First-principles data

HISS run on Mo2GaC MAX phase in P63/mmc, (10-10) surface, 13.1 Å film finished: calculated band gap Eg = 0.00 eV; vs lab value: bulk Mo2GaC (MAX phase, P63/mmc): band gap = 0 eV (a metal, no gap)
BEEF-vdW run on CdSr2PAs in Cmc21, no. 36 finished: calculated band gap Eg = 0.76 eV
HSE12s run on VBaAs2O8 in C2/m, no. 12, (100) surface, 12.3 Å thick finished: calculated band gap Eg = 0.00 eV
HSE06 run on TiPd7 in I4/mmm, (100) surface, 7.7 Å film finished: calculated band gap Eg = 0.00 eV
HISS+SOC run on InBi2S4I in C2/m, no. 12, (010) surface, 3.9 Å thick finished: calculated band gap Eg = 2.76 eV
LDA run on ordered Ga0.6Al0.4P in Imm2, no. 44, (100) surface, 7.7 Å thick finished: calculated band gap Eg = 1.25 eV
r2SCAN+rVV10 run on ScGeTe4 in Cmc21, no. 36, ultrathin sheet, 1-layer-thick film finished: calculated band gap Eg = 0.00 eV
HSE12 run on Ni6Ru8IrCu in C2/m, no. 12 finished: calculated band gap Eg = 0.00 eV
HSE06 run on SnIr2LaSb in P4/nmm, no. 129, (100) surface, 6.6 Å thick finished: calculated band gap Eg = 0.00 eV
HISS run on Ge3Se2Te in P21/m, no. 11, (010) surface, 6.1 Å thick finished: calculated band gap Eg = 0.81 eV
r2SCAN+SOC run on Lu4Y4C3N in C2/m, no. 12 finished: calculated band gap Eg = 0.00 eV
HISS run on GaIr2LaGe in P4/nmm, no. 129, (100) surface, 10.5 Å thick finished: calculated band gap Eg = 0.00 eV